DFT results

compound & functional & remark & result \\
\hline
O vacancy in amorphous In-Ga-Sn-Zn oxide (In:Ga:Sn:Zn = 2:1:1:2) & HSE06 & a learned potential made the glass; not checked against measurements; the RPA puts such levels lower in energy; some of its traps are shallow in r2SCAN, and may ionise in a larger cell & spread (1σ) of the +2/0 defect transition level over sites 0.35 eV; standard deviation of the (+2/0) charge transition level over sites, after any downhill hop in each charge state 0.30 eV; σ[ε(+2/0)] over sites, both charges kept on one site 0.40 eV \\
V_O in a-In-Ti-O (In:Ti = 5:1) & r2SCAN & a learned potential made the glass; not checked against measurements; the RPA puts such levels lower in energy; single trapped electrons weren't searched, and may be lower in hybrids; leaves out sites that trap nothing; some of its traps are shallow in r2SCAN, and may ionise in a larger cell & spread (1σ) of the +2/0 defect transition level over sites 0.36 eV; standard deviation of the (+2/0) charge transition level over sites, after any downhill hop in each charge state 0.33 eV; σ[ε(+2/0)] over sites, both charges kept on one site 0.40 eV \\
H at an O vacancy site in amorphous In Zn oxide with In and Zn in the atomic ratio 5:1 & DD-PBE0 & a learned potential made the glass; not checked against measurements; some of its traps are shallow in r2SCAN, and may ionise in a larger cell; leaves out sites that trap nothing; at some sites another trap is over 1 eV lower & spread (1σ) of the +1/-1 defect transition level over sites 0.27 eV \\
N on O's site in amorphous Ga-Zn oxide (Ga:Zn = 2:1) & r2SCAN & a learned potential made the glass; not checked against measurements, and a related check on crystals missed & spread (1σ) of the +1/-1 defect transition level over sites 0.22 eV; std. dev. among sites of the +1/-1 transition energy level w.r.t. the VBM 0.30 eV \\
interstitial hydrogen in amorphous indium magnesium zinc oxide (In:Mg:Zn = 3:1:2) & HISS & a learned potential made the glass; not checked against measurements; some of its traps are shallow in r2SCAN, and may ionise in a larger cell & spread (1σ) of the +1/-1 defect transition level over sites 0.29 eV; standard deviation of the (+1/-1) charge transition level over sites, after any downhill hop in each charge state 0.30 eV \\